First-principles data

hybrid DFT (HSE06) gives the V_{O}–V_{Zr} pair in monoclinic HfZrO4 (Pc, No. 7) (atomically ordered alloy, global-minimum geometry for each charge state q) (remark: not checked against measurements) a relaxation volume (charge -2, Fermi level at the valence band top) of 5.9 Å³, a relaxation volume (charge -2, Fermi level at the conduction band bottom) of 2.5 Å³, a slope of the formation energy with tensile biaxial strain in the (001) plane (charge -2, Fermi level at the valence band top) of -5 meV/% and a slope of the formation energy with tensile strain under uniaxial stress along [100] (charge -2, Fermi level at the valence band top) of 26 meV/%. DFT (r2SCAN) predicts that a Ta_{i} center in 4H-SiC (P6_3mc, No. 186) (lowest formation energy configuration for each q) (remark: not checked against measurements) has a relaxation volume (charge +1, Fermi level at the valence band top) of 18.9 Å³, a relaxation volume (charge +1, Fermi level at the conduction band bottom) of 19.3 Å³, a slope of the formation energy with tensile biaxial strain in the (001) plane (charge +1, Fermi level at the valence band top) of -479 meV/%, a slope of the formation energy with tensile strain under uniaxial stress along [100] (charge +1, Fermi level at the valence band top, minimum over orientations) of -198 meV/% and a slope of the formation energy with tensile strain under uniaxial stress along [100] (charge +1, Fermi level at the valence band top, maximum over orientations) of -180 meV/%. DD-r2SCAN predicts that the H_{i}–O_{i} pair in monoclinic ZrO2 (P2_1/c, No. 14) (lowest formation energy configuration for each q) (remark: not checked against measurements) has a relaxation volume (charge +1, Fermi level at the valence band top) of 2.2 Å³, a relaxation volume (charge +1, Fermi level at the conduction band bottom) of 2.5 Å³, a slope of the formation energy with tensile biaxial strain in the (001) plane (charge +1, Fermi level at the valence band top) of -43 meV/% and a slope of the formation energy with tensile strain under uniaxial stress along [100] (charge +1, Fermi level at the valence band top) of 35 meV/%. DFT (r2SCAN) predicts that a Re_{W} center in bcc W (remark: the same calculation in PBEsol missed its lab check) has a relaxation volume of -1.1 Å³, a slope of the formation energy with tensile biaxial strain in the (110) plane of 26 meV/% and a slope of the formation energy with tensile strain under uniaxial stress along [100] of 10 meV/%.